Calculated properties

PBEsol gives W3Mo2 (space group I4/mmm) a N(E) within ~0.2 eV of E_F of 0.524 states/eV per atom, an isotropically averaged Drude plasma energy of 7.803 eV, a ħω_p,ab of 7.886 eV, a Drude plasma energy ħω_p along the c axis of 7.634 eV, a direction-averaged resistivity scaling figure of merit (ρ_0λ) of 7.346 10⁻¹⁶ Ω m² and a basal-plane ρλ of 7.230 10⁻¹⁶ Ω m².

r2SCAN gives famatinite (Cu3SbS4) (-0.75% (001) biaxial strain) (remark: doubtful) a N(E) within ~0.2 eV of E_F of 0.126 states/eV per atom.

r2SCAN predicts that LaIrGe3 (space group I4mm) (at 2 GPa) has a N(E) within ~0.2 eV of E_F of 0.287 states/eV per atom.

PBE predicts that layered perovskite MoSr2O4 (space group I4/mmm) (+2.4% [110] uniaxial strain, lateral dimensions fixed) has a N(E) within ~0.2 eV of E_F of 0.402 states/eV per atom.

r2SCAN predicts that ruthenium platinum nickel silicide (Ru3PtNiSi5) (space group P4mm) (remark: doubtful) has a N(E) within ~0.2 eV of E_F of 0.227 states/eV per atom.

PBE predicts that ZrGeSi (space group C2/c) (-3.6% uniaxial strain parallel to [001]) has a N(E) within ~0.2 eV of E_F of 0.310 states/eV per atom.

LDA predicts that intermetallic Ag3Cu3Sn2 (space group Pmm2) (+1.5% (001) biaxial strain) has a N(E) within ~0.2 eV of E_F of 0.253 states/eV per atom.

revPBE predicts that hexagonal molybdenum monophosphide (+1.6% uniaxial strain parallel to [0001]) has a N(E) within ~0.2 eV of E_F of 0.373 states/eV per atom and a mean carrier speed at the Fermi energy of 6.422 10⁵ m/s.

rev-vdW-DF2 gives ordered W0.5Mo0.5BiI (space group P-6m2) a N(E) within ~0.2 eV of E_F of 1.136 states/eV per atom.

LDA (VWN) gives Sn3SSe2 (space group P-3m1) (keeping the Pb3SSe2 lattice) a N(E) within ~0.2 eV of E_F of 0.405 states/eV per atom.

PBE predicts that Ga2AsBi (space group R3m) has a N(E) within ~0.2 eV of E_F of 0.108 states/eV per atom.

PBEsol predicts that ordered Hf0.5Zr0.5N (space group P4/mmm) (-3% (001) biaxial strain) has a N(E) within ~0.2 eV of E_F of 0.292 states/eV per atom, a mean carrier speed at the Fermi energy of 10.30 10⁵ m/s, an elastic strain energy of 49.10 meV atom⁻¹ and an avg. in-plane stress (+ = tension) of -24.25 GPa.